formula  case  theory  remark  onset of the O K-edge absorption (where the cross-section reaches 0.25 Mb) [eV]  centroid of the O K-edge absorption (over 528 to 548 eV) [eV]  peak energy of the O K-edge absorption (1st of 2 peaks) [eV]  peak energy of the O K-edge absorption (2nd of 2 peaks) [eV]
underdense amorphous InGaZnO4 of density 5.24 g/cm³  O atom (of a hydroxyl; neighbours Zn at 2.11 Å (which has 4 O), In at 2.28 Å (6 O), In at 2.37 Å (6 O); H at 0.975 Å; 0.97 Å from the defect) at interstitial H (charge +1; as a hydroxyl; nearest metals Zn at 2.5 Å, Zn at 2.5 Å, In at 2.8 Å, In at 2.8 Å and Ga at 2.9 Å), smeared by 1 eV, energy axis anchored to the peak position measured for ZnO  r2SCAN with half a core hole  such values missed their lab check; a learned potential made the glass; includes a lasting rearrangement of the glass  533.40  539.58  536.8  538.9